Calculated properties

- CH3OH* dissociation into CH2OH* + H* on the Mo(110) surface at an acac coverage of 2.3 nm⁻², 1.75 nm² cell, acac: acetylacetonate: optB88-vdW//rev-vdW-DF2 (remark: the same calculation in rev-vdW-DF2 missed its lab check on clean surfaces' barriers; the layer has a lower arrangement that the search missed; the barrier may be too high, as the path starts above the reactants' lowest state; the clean surface's cell may differ in width) change in apparent activation energy relative to the clean surface, both measured from the gas phase 0.53 eV
- a 6-atom Zn cluster on bare TaC(100), lowest heaped or upright form: r²SCAN+rVV10 shortest Zn-Zn distance in the cluster 2.43 Å, minimum distance to surface C atoms 2.06 Å, total Bader charge of the cluster 0.55 e, net spin magnetisation of the cluster by Hirshfeld partitioning 0.0 μ_B, adhesion energy of the cluster to the support, without cluster relaxation energy (positive = attractive) 6.26 eV
- cubic yttrium oxide (Ia-3, cubic), substitutional Bi impurity at the Y site, charge +1, spin 1/2, on the Y site with 6 O at a mean 2.28 Å, about S6 symmetry, nucleus: Bi with 6 O at 2.25 to 2.26 Å, part of the defect and with the most spin: hybrid DFT (HSE06) (remark: this charge is never the stable one; the isotropic part lacks core polarization) Fermi contact hyperfine coupling of ²⁰⁹Bi 26647 MHz, anisotropic ²⁰⁹Bi hyperfine constant b (A∥ = a + 2b) 2.67 MHz
- an O vacancy with added NH near the interface of amorphous HfO2 on amorphous In2O3, 5.4 Å into the amorphous HfO2 from interface 1: DFT (r2SCAN) (remark: one site in one model; the passivant doesn't stay bonded at the defect; its depth differs with its charge; this method missed its lab check) O-H bond length, charge state +6 0.975 Å, harmonic wavenumber of the O-H stretching vibration for charge state +6 3564 1/cm, anharmonic O–H stretching frequency, charge state +6 3345 1/cm, harmonic O-D stretching-mode wavenumber in the +6 charge state 2594 1/cm, anharmonic O-deuterium stretching vibrational frequency in the +6 charge state 2479 1/cm
- reaction Ru(Me-amd)2(CO)2* → Ru(CH3NC(CH3)NCH2)(Me-amd)(CO)2* + H* on Ru(0001) precovered with 5.0 O per nm², 1.59 nm² cell, Me-amd: N,N'-dimethylacetamidinate: harmonic transition-state theory on RPBE//rev-vdW-DF2 (remark: may be too fast, as any rise to the separated fragments isn't counted) log10 of the probability of reaction per impinging gas molecule at 300 °C, provided the layer does not block it -20.1
- substrate-free Hf0.5Zr0.5O2 film 8 cation layers thick, cut parallel to the (011) plane of the antipolar Pbca crystal, indexed with a = 10.0 Å, b = 5.2 Å, c = 5.1 Å, alternating Hf/Zr layers, coverage of 3 H2O per 73 Å² surface cell on each side: r²SCAN+rVV10 (remark: not checked against measurements; sensitive to the arrangement of H) mean bond length in cation plane 1 from the higher-E_vac surface 2.095 Å, mean bond length in cation plane 2 from the higher-E_vac surface 2.142 Å, mean bond length in cation plane 3 from the higher-E_vac surface 2.140 Å, mean bond length in cation plane 4 from the higher-E_vac surface 2.141 Å, mean bond length in cation plane 5 from the higher-E_vac surface 2.141 Å, mean bond length in cation plane 6 from the higher-E_vac surface 2.140 Å
- gas-phase dissociative ionization e⁻ + BH(iPr)2 → BH(iPr)⁺ (rearranged) + iPr + 2 e⁻: B2GP-PLYP-D3(BJ)//ωB97X-D3(BJ) (remark: not checked against measurements) thermochemical reaction threshold ΔE(0 K) 10.67 eV
- 4H-silicon carbide (P6_3mc, hexagonal), substitutional vanadium impurity at the Si site paired with a substitutional Cl impurity at the C site, 4H polytype, charge +1, spin 3/2, on the quasi-cubic site of C and the quasi-cubic site of Si, about Cs symmetry, nucleus: Cl with 3 Si at 2.24 to 2.55 Å and 1 V at 2.35 Å, part of the defect, 2.35 Å from the atom with the most spin: hybrid DFT (HSE06) CQ(³⁵Cl) 15.6 MHz, EFG asymmetry parameter η 0.63, spin-up minus spin-down electron count in the atom's Voronoi cell 0.055 electrons, atomic s spin population ρs (PAW sphere) 0.007 electrons, Np↑ − Np↓ in the atom's PAW sphere -0.006 electrons, atomic d spin population ρd (PAW sphere) 0.015 electrons
- MeOH adsorbed on Ge(110), with one H on each top Ge atom, coverage 0.74 per nm², intact: ωB97M-V//r²SCAN+rVV10 (remark: not checked against measurements) adsorption energy, negative when adsorption is favourable -0.24 eV
- single Cu adatom at an A step (with a square microfacet) of Re(0001): transition-state theory on RPBE with r²SCAN+rVV10's prefactor (remark: the same calculation in r2SCAN+rVV10 missed its lab check on barriers) hop frequency per pathway for crossing the descending step at 25 °C 6.6e+07 s⁻¹, hop frequency per pathway for crossing the descending step at 100 °C 5.4e+08 s⁻¹, hop frequency per pathway for crossing the descending step at 250 °C 6e+09 s⁻¹, hop frequency per pathway for crossing the descending step at 400 °C 2.3e+10 s⁻¹
- indium gallium oxide (amorphous, 1 In per 2 Ga), O atom (bonded to 1 In and 2 Ga; 3.17 Å from the defect) at an O vacancy (charge +2; the missing O was bonded to 2 Ga; nearest metals Ga at 2.2 Å, Ga at 2.7 Å, Ga at 2.9 Å, In at 3.4 Å and In at 3.5 Å): DFT (r2SCAN) (remark: not checked against measurements; a learned potential made the glass; without the cell's charged background, about 0.2 eV higher per unit of positive charge; with the core hole its sign may differ) O 1s BE shift (initial state only) vs. mean O BE of the defect-free film 0.68 eV, O 1s binding energy shift in the initial-state approximation, relative to the same atom without the defect 0.67 eV
- amorphous indium gallium zinc oxide with an atomic ratio of In:Ga:Zn = 2:1:3, In atom (bonded to 5 O; 2.99 Å from the defect) at an O vacancy (charge 0; the missing O was bonded to 2 In and 1 Zn; nearest metals In at 1.7 Å, In at 2.2 Å, Zn at 2.4 Å, In at 3.0 Å and In at 3.1 Å): DFT (r2SCAN) (remark: not checked against measurements; a learned potential made the glass; with the core hole its sign may differ) In 1s BE shift (initial state only) vs. mean In BE of the defect-free film -0.10 eV, In 1s binding energy shift in the initial-state approximation, relative to the same atom without the defect 0.12 eV
- bare Pt(111), surface Pt atom (bonded to H and 9 Pt; 0.1 Å above the adsorbate-free surface's top heavy atom) beside the adsorbed product of the step NH2* → NH* + H* (earlier: NH2 is adsorbed alone), coverage 0.94 per nm²: r²SCAN ΔSCF on r²SCAN+rVV10 geometries (remark: the program warned about the relaxation's electronic state; the product may have lower forms) Pt 4f7/2 core-level binding energy relative to EF (calibrated against one experimental peak) 71.61 eV, binding energy offset of the platinum 4f7/2 photoemission peak from the substrate's own peak 0.55 eV, initial-state contribution to the Pt 4f7/2 core-level shift relative to the substrate peak 0.07 eV, final-state term of ΔEB(Pt 4f7/2) relative to the substrate peak 0.48 eV
- hydroxylated α-cristobalite SiO2(101) (single silanols, 4.9 OH/nm²), N atom (in C6H20N4Ta; bonded to 2 C and Ta; accepting an H bond from O) of the adsorbed product of the step O-Ta(NMe2)4* + NH3 → O-Ta(NH2)(NMe2)3* + HNMe2 (earlier: Ta(NMe2)5 binds at O-H and loses NMe2 as HNMe2), surface concentration Γ = 0.61 nm⁻²: r²SCAN on r²SCAN+rVV10 geometries (remark: the product may have lower forms) Q_Bader of N (ground state) -1.29 e, Bader charge of N with the core hole (hole charge included) -1.20 e, screening electrons gained by the adsorbate with the core hole (Bader count, which overstates charge transfer) 0.14
- monoclinic HfO2 (P21/c), In on Hf's site next to Nb on Hf's site, charge -1, spin 1/2, about C1 symmetry, nucleus: Nb with 7 O at 1.94 to 2.27 Å, part of the defect and with the most spin: hybrid DFT (HSE06) (remark: transition-metal guests' couplings missed their lab check; the orbital term is left out, and may be large) axial part (A∥ − A_iso)/2 of the niobium-93 hyperfine tensor 111 MHz
- gas-phase reaction Hf(CH3O)3Cp + SiH3NHSiH3 → Hf(N(SiH3)2)(CH3O)2Cp + CH3OH, second reactant: a molecular model of an imide bridge; surface modeled: silicon nitride: transition-state theory with Eckart tunneling on ωB97M-V//ωB97X-D3(BJ) (remark: not checked against measurements) log10 rate constant (cm3 molecule-1 s-1, 100 °C, high-P limit) -20.3, log10 rate constant (cm3 molecule-1 s-1, 200 °C, high-P limit) -19.4, log10 rate constant (cm3 molecule-1 s-1, 300 °C, high-P limit) -18.8, log10 rate constant (cm3 molecule-1 s-1, 400 °C, high-P limit) -18.3
- single interstitial Mo atom in a-As2Se3, in charge state 0, mean value across supercells: DFT (r2SCAN) (remark: a learned potential made the glass; the guest binds to a flaw of the glass in some cells) atoms-in-molecules charge of Mo in the pre-migration state 1.12 e, net spin moment at the initial site of the migration path 0.0 μ_B, Mo nearest-neighbor distance before migration 2.28 Å, E_strain(IS) of the amorphous host, migration 3.65 eV
- a-Al2O3 with OH coverage of 7.2 nm⁻², Al atom (in C2H6Al; bonded to 2 C, and to 2 O of the surface) of the adsorbed product of the step O-H* + AlMe3 → O-AlMe2* + CH4, surface concentration Γ = 0.90 nm⁻²: PBEsol ΔSCF on r²SCAN+rVV10 geometries (remark: its lab check passed, but had no case like this; one small patch, and a learned potential made the glass; the surface is metastable, as it has a lower form; the product may have lower forms) binding energy offset of the aluminum 2p3/2 photoemission peak from the substrate's own peak -0.48 eV
- HBr on an a-Ta2O5 surface with an OH density of 4.7 nm⁻², undissociated, 0.79 molecules/nm²: rev-vdW-DF2//r²SCAN+rVV10 (remark: not checked against measurements; one small patch, and a learned potential made the glass; the surface is metastable, as it has a lower form; at best metastable, as a reacted form is lower in r2SCAN+rVV10) adsorption energy, negative when adsorption is favourable -0.43 eV
- transition state of the gas-phase protolysis TaCp(CO)4 + PH3 → Ta(PH2)(CO)4 + CpH, reaction path with 2S+1 = 1: ωB97X-D3(BJ) absolute frequency of the imaginary mode 1112 1/cm, net Hirshfeld charge on the first reactant moiety -0.02 e
- amorphous-phase GeSe, one H2O molecule: transition-state theory on rev-vdW-DF2 on r²SCAN+rVV10 geometries (remark: not checked against measurements; a learned potential made the glass; uncertain by an order of magnitude or more; a real film may be far more permeable; in some cells a lower path may be missing, or what the saddle joins is unconfirmed, or the barrier is only a lower bound for its path) log10 of the permeation coefficient in mol/(m·s·Pa) (low-pressure limit, 200 °C, median of 5 cells) -24.2, log10 of the permeation coefficient in mol/(m·s·Pa) (low-pressure limit, 400 °C, median of 5 cells) -21.5
- aqueous cleavage of the Si-N bond of SiCl(OH)2-NHSiH3 (a cluster model of nitride with leftover Cl) by H3PO4 with H3O⁺, explicit solvation by 3 extra waters, 1 molar etchant in preassociated form, associative channel: ωB97M-V/C-PCM//B3LYP-D4 (remark: this method missed its lab check; the change with temperature is unreliable; ωB97M-V's Si-N barriers are far below those from measured etch rates) log10 of the per-bond transition state theory rate in s⁻¹ at 80 °C with 1 M preformed etchant complex 5.2, log10 of the per-bond transition state theory rate in s⁻¹ at 160 °C with 1 M preformed etchant complex 4.6
- cleavage of hydrogen from surface-bound CH3CH2NCH2, with CH2CH2NCH2 and H both staying adsorbed, on Ni2Al3(10-11) terminated by aluminum: harmonic transition-state theory on r²SCAN+rVV10//rev-vdW-DF2 (remark: the same calculation in rev-vdW-DF2 missed its lab check on barriers) log10 of the forward rate constant in s⁻¹ at 200 °C -4.1, log10 of the forward rate constant in s⁻¹ at 300 °C -1.2, log10 of the forward rate constant in s⁻¹ at 400 °C 0.8, log10 of the reverse rate coefficient in s⁻¹ per surface site at 300 °C, for unit coverages of the reacting species -1.3, log10 of the reactive uptake coefficient per gas-surface collision at T = 300 °C 0.0
- hafnium silicate (I4_1/amd, tetragonal), substitutional Fe impurity at the Hf site, charge 0, spin 3, about C1 symmetry, nucleus: O with 1 Si at 1.67 Å and 1 Hf at 2.14 Å, 2.8 Å from the atom with the most spin: hybrid DFT (HSE06) (remark: the ground state is unsure) ¹⁷O principal hyperfine coupling constant (smallest in magnitude) 10.5 MHz, intermediate-magnitude principal value of the ¹⁷O hyperfine tensor 10.8 MHz, principal component of A(¹⁷O) with the largest absolute value -46.4 MHz, core correction A1c to the ¹⁷O Fermi-contact hyperfine coupling 15.8 MHz